Formula & Space group & System & Method & Remark & Result \\
\hline
Cd2ZnS2Se & I-4m2 & (100) surface, 8.1 Å film & r2SCAN+D4 & - & EA 4.03 eV \\
ordered W$_{0.5}$Mo$_{0.5}$O$_3$ & Pmc2$_1$, orthorhombic & two-dimensional crystal, 2-layer & DFT (PBE) & - & hole effective mass m$_h$* harmonically averaged over directions 1.185 m_0 \\
InBP$_2$ & R3m, rhombohedral & - & rev-vdW-DF2 & - & mean density of states in a window of roughly ±0.2 eV centred on E$_F$ 0.054 states/eV per atom \\
fcc elemental iron & Fm-3m, cubic & (001) slab, 3.5 Å thin film & DFT (PBEsol) & not the ground state & mean density of states in a window of roughly ±0.2 eV centred on E$_F$ 0.960 states/eV per atom; spin polarization ratio near the Fermi energy -49.18 %; maximum local spin moment 2.777 μ_B \\
cubic sodium tetraselenoantimonate & I-43m, cubic & (001) slab, 14.8 Å thin film & r2SCAN+D4 & - & EA 4.45 eV \\
WMoS3Te & P3m1 & Nb substituting for W, under -1.5% of biaxial strain in the (0001) plane (on the ordered crystal's own axes), 1 in 4 & DFT (PBE) & doubtful & net magnetic moment of the simulation cell (spin only) 0.000 μ_B; maximum local spin moment 0.000 μ_B \\
6R-calcium disilicide & R-3m, rhombohedral & (11-20) slab, 3.9 Å thin film & DFT (PBEsol) & - & surface energy per unit area 0.95 J/m^2 \\
Si$_8$Ge$_3$C$_5$ & I-4m2, tetragonal & - & MACE-MPA-0 (machine-learned potential) & - & transverse acoustic velocity v$_T$ in polycrystalline form 3.769 km s⁻¹; Debye temperature (elastic) 522.5 K \\